First-principles data

formula  symmetry  functional  result  measured
ThTeCl2  Cmc21  HSE06  calculated least direct gap 2.45 eV  -
hexagonal NbLi4Se2Cl3  P63/mmc, hexagonal  HSE06  calculated least direct gap 1.60 eV  -
monoclinic ClOF3  Cm, monoclinic  r2SCAN+rVV10  calculated least direct gap 4.18 eV  -
rhombohedral CdPbF6  R-3, rhombohedral  HSE06  calculated least direct gap 4.33 eV  -
orthorhombic Cr3BeO6  Pmn21, orthorhombic  HSE06  calculated least direct gap 2.03 eV; density 4.68 g/cm³  -
inverse spinel Fe2CuO4  Imma, orthorhombic  r²SCAN  calculated least direct gap 0.62 eV  -
RbLuHf2O6  P21/m  HSE06  calculated least direct gap 5.86 eV  -
monoclinic Co2O5P  C2/c, monoclinic  PBE0  calculated least direct gap 3.13 eV; density 4.40 g/cm³  -
tetragonal CdSb2  I4122, tetragonal  HSE06  calculated least direct gap 0.75 eV  -
half-Heusler TiPdSn  F-43m  HSE06  calculated least direct gap 1.65 eV  -
Li2FeCrO4  I-4m2  r2SCAN+U  calculated least direct gap 2.44 eV  -
PbI2  Cmmm  PBE  calculated least direct gap 1.24 eV  PbI2 (hexagonal, P-3m1): band gap 2.3 eV (300 K, direct)